DFT results

We ran r2SCAN meta-GGA on hexagonal Mn7B3 (P63mc, #186) and found that its net magnetization is 0.73 μB/atom. When orthorhombic MgScSbO5 (Cmc21, #36) is calculated with r2SCAN+rVV10, the net magnetization is 0.00 μB/atom. When MgFe3Ni3P4 (P-6m2) is calculated with r2SCAN meta-GGA, the net magnetization is 0.00 μB/atom. When trigonal ScIn2N3 (P-3m1, #164) is calculated with r2SCAN meta-GGA, the net magnetization is 0.00 μB/atom. When tetragonal RuSb2O6 (P42/mnm, #136) is calculated with r2SCAN meta-GGA (remark: the magnetic order is undecided), the net magnetization is 0.02 μB/atom. We ran r2SCAN meta-GGA on orthorhombic CsAl2I7 (Pnma, #62) and found that its net magnetization is 0.00 μB/atom. We ran r2SCAN+rVV10 on CoSiTe4 (Cmcm) (remark: the magnetic order is undecided) and found that its net magnetization is 0.04 μB/atom. We ran r2SCAN+rVV10 on monoclinic SnNbO3 (C2/c, #15) and found that its net magnetization is 0.00 μB/atom.